First-principles data

1. Ti2Rh2Co2ZnAl [P-4m2, no. 115]: r²SCAN C33 250.8 GPa, C44 114.2 GPa, Hill-averaged Poisson ratio 0.347, polycrystalline P-wave velocity 6.046 km/s, transverse elastic wave velocity in the polycrystal 2.925 km/s, θ_D from the mean sound velocity 416.4 K
2. HfNbSnS6 [R3]: rVV10 C33 38.92 GPa, C44 10.02 GPa, Hill-averaged Poisson ratio 0.250
3. SrWO4 [I41/amd, no. 141]: r²SCAN C33 148.4 GPa, C44 22.61 GPa, Hill-averaged Poisson ratio 0.345, polycrystalline P-wave velocity 4.294 km/s, transverse elastic wave velocity in the polycrystal 2.087 km/s, θ_D from the mean sound velocity 271.4 K
4. LaLuNi4Ga2 [P-6m2, no. 187]: HSE12s C33 126.9 GPa, C44 25.61 GPa, Hill-averaged Poisson ratio 0.333, polycrystalline P-wave velocity 4.137 km/s, transverse elastic wave velocity in the polycrystal 2.070 km/s, θ_D from the mean sound velocity 269.8 K